Simulation summary

According to rev-vdW-DF2//r2SCAN+rVV10, the reaction La(tfac)2* + Htfac(g) → La(tfac)3* + H* (on O) (tfac = trifluoroacetylacetonate) at a top La atom (originally bonded to 6 O) on pristine hexagonal La₂O₃(0001) (1.20 nm² surface cell) (remark: not checked against measurements; crowded by its periodic images) has a ΔE_rxn for the ligand-uptake step of -1.64 eV.

According to r2SCAN+rVV10, the reaction La(SCH3)2* + Cl* + CH3SH(g) → La(SCH3)3* + HCl(g) at a top La atom (originally bonded to 8 Cl) on LaCl₃(10-10) slab (1.96 nm² surface cell) (remark: not checked against measurements) has a ΔE_rxn for the ligand-uptake step of 0.47 eV.

At the ωB97M-V//r2SCAN+rVV10 level, the reaction In* + N2H4(g) → In(N2H4)* at a top In atom (originally bonded to 6 F) on InF₃(01-12) slab (1.17 nm² surface cell) (remark: not checked against measurements) shows a ΔE_rxn for the ligand-uptake step of -1.41 eV.

At the rev-vdW-DF2//r2SCAN+rVV10 level, the reaction Al(NH2)* + F* + NH3(g) → Al(NH2)2* + HF(g) at a top Al atom (originally bonded to 3 F and 3 O) on fluorine-passivated α-Al₂O₃(0001) with 10.2 fluorine atoms per nm² (reconstructed surface, 1.37 nm² cell) (remark: not checked against measurements; the surface has many rebuilt forms, and lower ones may exist) shows a ΔE_rxn for the ligand-uptake step of 0.17 eV.

According to r2SCAN+rVV10, the reaction Ga* + F* + Ga(NMe2)3(g) → Ga(NMe2)* + GaF(NMe2)2(g) at a top Ga atom (originally bonded to 3 N and 3 F) on GaN(0001) with F:Ga(top) = 3:4 (1.40 nm² surface cell) (remark: not checked against measurements; the polar slab has an unscreened field) has a ΔE_rxn for the ligand-uptake step of -0.81 eV.

According to rev-vdW-DF2//r2SCAN+rVV10, the reaction Zr(CO)* + CO(g) → Zr(CO)2* at a top Zr atom (originally bonded to 6 F) on amorphous ZrF₄ model (1.39 nm² surface cell) (remark: not checked against measurements; one site of one small amorphous model) has a ΔE_rxn for the ligand-uptake step of -0.30 eV.

According to r2SCAN+rVV10, the reaction Zr(OiPr)3* + F* + iPrOH(g) → Zr(OiPr)4* + HF(g) at a top Zr atom (originally bonded to 6 F; already out on the surface, 6.4 Å from its lattice site) on m-ZrO₂(-111) fluorinated to 18.0 F per nm² (reconstructed surface, 1.33 nm² cell) (remark: not checked against measurements; includes a rearrangement of the surface; the surface has many rebuilt forms, and lower ones may exist; the surface is metastable, as it has a lower form) has a ΔE_rxn for the ligand-uptake step of 0.21 eV.

According to rev-vdW-DF2//r2SCAN+rVV10, the reaction Y* + F* + Al(CH3)3(g) → Y(CH3)* + AlF(CH3)2(g) at the added Y atom (originally bonded to 6 F) on YF3(010) with one added YF3 unit (1.66 nm² cell) (remark: not checked against measurements) has a ΔE_rxn for the ligand-uptake step of 0.64 eV.